MoO(OH) (#87) by r2SCAN+U => mean surface energy of the equilibrium morphology 0.65 J/m2, fractional area of the dominant set of symmetry-equivalent faces on the Wulff polyhedron 70 %, flatness of the minimum-surface-energy crystal shape 1, elongation of the equilibrium morphology 1.92, sphericity (Wulff construction) 0.83, formation energy of a 5 nm nanoparticle -1.474 eV atom⁻¹
LaHfTaO6 (#33) by r2SCAN+rVV10 => mean surface energy of the equilibrium morphology 1.44 J/m2, flatness of the minimum-surface-energy crystal shape 1.05
LiVSi2N4 (#194) by r2SCAN+rVV10 => mean surface energy of the equilibrium morphology 1.08 J/m2, fractional area of the dominant set of symmetry-equivalent faces on the Wulff polyhedron 51 %, flatness of the minimum-surface-energy crystal shape 1.89, elongation of the equilibrium morphology 1, sphericity (Wulff construction) 0.79, formation energy of a 5 nm nanoparticle -1.034 eV atom⁻¹
CsRbMo3Tc3Sb3Se3 (#11) by r2SCAN+rVV10 => mean surface energy of the equilibrium morphology 0.37 J/m2, fractional area of the dominant set of symmetry-equivalent faces on the Wulff polyhedron 29 %, flatness of the minimum-surface-energy crystal shape 1.01, elongation of the equilibrium morphology 3.67, sphericity (Wulff construction) 0.76, formation energy of a 5 nm nanoparticle -0.370 eV atom⁻¹
Ga3CrO6 (P21/m) by r2SCAN+U => mean surface energy of the equilibrium morphology 0.96 J/m2, fractional area of the dominant set of symmetry-equivalent faces on the Wulff polyhedron 45 %, flatness of the minimum-surface-energy crystal shape 1.68, elongation of the equilibrium morphology 1.21, sphericity (Wulff construction) 0.79, formation energy of a 5 nm nanoparticle -2.130 eV atom⁻¹
K2Ni(CN)4 (P21/c) by r²SCAN => mean surface energy of the equilibrium morphology 0.13 J/m2, fractional area of the dominant set of symmetry-equivalent faces on the Wulff polyhedron 63 %, flatness of the minimum-surface-energy crystal shape 1.48, elongation of the equilibrium morphology 1.41, formation energy of a 5 nm nanoparticle -0.173 eV atom⁻¹
Ni3Ir2Cu2Pb (P4/nmm) by r²SCAN => mean surface energy of the equilibrium morphology 0.71 J/m2, fractional area of the dominant set of symmetry-equivalent faces on the Wulff polyhedron 73 %, elongation of the equilibrium morphology 1
hexagonal dipalladium silicide by r²SCAN => mean surface energy of the equilibrium morphology 1.52 J/m2, fractional area of the dominant set of symmetry-equivalent faces on the Wulff polyhedron 44 %, flatness of the minimum-surface-energy crystal shape 1.03, elongation of the equilibrium morphology 1, sphericity (Wulff construction) 0.97, formation energy of a 5 nm nanoparticle -0.517 eV atom⁻¹